Cu3Au5 in P4/mmm, tetragonal, (110) slab, 6.0 Å thick
functional: PBEsol
surface energy σ: 1.38 J m⁻²

Nb2TaHfC4 in R3m, rhombohedral, (11-20) slab, 7.9 Å thick
functional: HSE06
remark: doubtful: it includes the strain energy of another functional's geometry
surface energy σ: 3.53 J m⁻²

IrCu in C2/m, (100) surface, 4.3 Å film
functional: r²SCAN+SOC
surface energy σ: 1.92 J m⁻²

Ti3ZrC2S2 in P3m1, trigonal, (11-20) slab, 4.8 Å thick
functional: HSE06
remark: doubtful: it includes the strain energy of another functional's geometry
surface energy σ: 2.29 J m⁻²

CuAg9 in P4/m, tetragonal, (101) slab, 13.5 Å thick
functional: HSE06
remark: doubtful: it includes the strain energy of another functional's geometry
surface energy σ: 0.96 J m⁻²

Ga3NPAs in Imm2, (010) surface, 7.4 Å film
functional: AM05
remark: doubtful: it includes the strain energy of another functional's geometry
surface energy σ: 0.65 J m⁻²

VOF in P41212, (001) surface, 6.1 Å film
functional: HSE06
surface energy σ: 1.37 J m⁻²

PbSbO2I in Cmcm, orthorhombic, (100) slab, 5.7 Å thick
functional: LDA
remark: doubtful: it includes the strain energy of another functional's geometry
surface energy σ: 0.57 J m⁻²

AuTaHf in P4/nmm, tetragonal, (100) slab, 6.9 Å thick
functional: mBEEF
remark: doubtful: it includes the strain energy of another functional's geometry
surface energy σ: 2.20 J m⁻²

ZnRh5W4 in P4/mmm, tetragonal, (101) slab, 5.4 Å thick
functional: SevenNet-l3i5 (machine-learned potential)
surface energy σ: 2.35 J m⁻²

MoIr2 in I41/amd, (001) surface, 11.5 Å film
functional: HSE06
remark: doubtful: it includes the strain energy of another functional's geometry
surface energy σ: 3.71 J m⁻²

W4VSi3 in I4/mcm, tetragonal, (101) slab, 8.6 Å thick
functional: MACE-MPA-0 (machine-learned potential)
surface energy σ: 2.30 J m⁻²